Computed values

According to r²SCAN-D4//ωB97X-D3(BJ), the gas-phase dissociative electron attachment e⁻ + norbornadiene → C7H7 (SMILES C1=CC2C=C[C]1C2) + H⁻ (parent molecule: bicyclo[2.2.1]hepta-2,5-diene) (remark: not checked against measurements) has an E_th (thermochemical, 0 K) of 3.73 eV.
According to PBE0-D3(BJ)//ωB97X-D3(BJ), the gas-phase dissociative ionization e⁻ + MoCp(CO)2 → MoCp(CO)⁺ + CO + 2 e⁻ (remark: not checked against measurements) has an E_th (thermochemical, 0 K) of 8.62 eV.
According to r²SCAN-D4//ωB97X-D3(BJ), Sc(SiH3)Cl⁻ formation by electron attachment to gas-phase Sc(SiH3)Cl2 with loss of a neutral chlorine atom (remark: not checked against measurements) has an E_th (thermochemical, 0 K) of 3.86 eV.
At the PBE0-D3(BJ)//ωB97X-D3(BJ) level, the gas-phase dissociative ionization e⁻ + WI6 → WI5 + I⁺ + 2 e⁻ (remark: not checked against measurements; includes a large, rough spin-orbit shift; the neutral has a lower form) shows an E_th (thermochemical, 0 K) of 11.19 eV.
At the CCSD(T)//ωB97X-D3(BJ) level, the gas-phase ion-pair formation e⁻ + Al(nPr)Cl → Al(nPr)⁺ + Cl⁻ + e⁻ (remark: not checked against measurements) shows an E_th (thermochemical, 0 K) of 7.55 eV.
According to r²SCAN-D4//ωB97X-D3(BJ), the CFBr2 + F⁻ channel of DEA to gaseous CF2Br2 (remark: not checked against measurements) has an E_th (thermochemical, 0 K) of 1.42 eV.
At the PBE0-D3(BJ)//ωB97X-D3(BJ) level, the gas-phase dissociative ionization e⁻ + IrCp(CNMe) → Ir(CNMe)⁺ + Cp + 2 e⁻ (CNMe: methyl isocyanide) (remark: not checked against measurements; a ground state's spin is unsure) shows an E_th (thermochemical, 0 K) of 10.47 eV.
According to PBE0-D3(BJ)//ωB97X-D3(BJ), the gas-phase dissociative ionization e⁻ + HfHCl3 → HfCl3 + H⁺ + 2 e⁻ (remark: not checked against measurements) has an E_th (thermochemical, 0 K) of 16.77 eV.
According to ωB97M-V//ωB97X-D3(BJ), the gas-phase electron-impact dissociative ionization e + La(NH2)2 → La(NH2)⁺ + NH2 + 2e (remark: not checked against measurements) has an E_th (thermochemical, 0 K) of 9.07 eV.
According to B2GP-PLYP-D3(BJ)//ωB97X-D3(BJ), dissociative ionization of gaseous RhClBr2 into RhBr2 + Cl⁺ + 2 e⁻ by electron impact (remark: not checked against measurements; a ground state's spin is unsure) has an E_th (thermochemical, 0 K) of 15.39 eV.
At the B2GP-PLYP-D3(BJ)//ωB97X-D3(BJ) level, the gas-phase dissociative electron attachment e⁻ + C3F8 → i-C3F7⁻ + F (parent molecule: octafluoropropane) (remark: not checked against measurements) shows an E_th (thermochemical, 0 K) of 2.39 eV.
According to ωB97M-V//ωB97X-D3(BJ), the gas-phase dissociative electron attachment e⁻ + Ti(MeCp)I3 → TiI3 + MeCp⁻ (remark: not checked against measurements) has an E_th (thermochemical, 0 K) of 1.56 eV.
According to r²SCAN-D4//ωB97X-D3(BJ), the electron-induced heterolytic dissociation Mo(C6H6)(CO)2 → Mo(C6H6)(CO)⁻ + CO⁺ in the gas phase (remark: not checked against measurements) has an E_th (thermochemical, 0 K) of 15.35 eV.
At the ωB97M-V//ωB97X-D3(BJ) level, the gas-phase EI fragmentation ZrCl(NH2)3 + e⁻ → [Zr(NH2)3]⁺ + Cl + 2e⁻ (remark: not checked against measurements) shows an E_th (thermochemical, 0 K) of 10.98 eV.
At the r²SCAN-D4//ωB97X-D3(BJ) level, dissociative ionization of gaseous CF3OCHF2 into CF3OCHF + F⁺ + 2 e⁻ by electron impact (parent molecule: difluoromethyl trifluoromethyl ether) shows an E_th (thermochemical, 0 K) of 22.64 eV.
According to ωB97M-V//ωB97X-D3(BJ), the gas-phase dissociative ionization e⁻ + WO2I → WO2⁺ + I + 2 e⁻ (remark: not checked against measurements) has an E_th (thermochemical, 0 K) of 12.17 eV.